- Ce₂GeNbN₅ (Cmc2₁): DFT-r2SCAN nearest neighbours (Ge–N) 1.86 Å, nearest neighbours (Nb–N) 1.96 Å, nearest neighbours (Ce–N) 2.39 Å
- lithium copper titanium sulfide LiCu₃TiS₄ (P-43m): DFT-r2SCAN nearest neighbours (Ti–S) 2.27 Å, nearest neighbours (Cu–S) 2.34 Å, nearest neighbours (Li–S) 2.47 Å
- TiV₄ intermetallic (P4₂/mnm): DFT-r2SCAN nearest neighbours (V–V) 2.38 Å, nearest neighbours (Ti–V) 2.61 Å
- C7H14Cl2O3 (Pmn21): r2SCAN+rVV10 nearest neighbours (C–H) 1.08 Å, nearest neighbours (C–O) 1.42 Å, nearest neighbours (C–Cl) 1.78 Å
- indium gallium selenide InGaSe₃ (C2/m): r2SCAN+rVV10 nearest neighbours (Ga–Se) 2.36 Å, nearest neighbours (In–Se) 2.64 Å
- C₂₆H₆F₁₀N₂ (P-1): r2SCAN+rVV10 nearest neighbours (C–H) 1.08 Å, nearest neighbours (C–C) 1.21 Å, nearest neighbours (C–F) 1.33 Å, nearest neighbours (C–N) 1.33 Å
- K₂ReBr₅Cl (I4mm): r2SCAN+rVV10 nearest neighbours (Re–Cl) 2.36 Å, nearest neighbours (Re–Br) 2.50 Å, nearest neighbours (K–Br) 3.60 Å
- lithium americium tantalum oxide LiAm₃TaO₆ (R-3c): DFT-r2SCAN nearest neighbours (Ta–O) 2.01 Å, nearest neighbours (Li–O) 2.28 Å, nearest neighbours (Am–O) 2.41 Å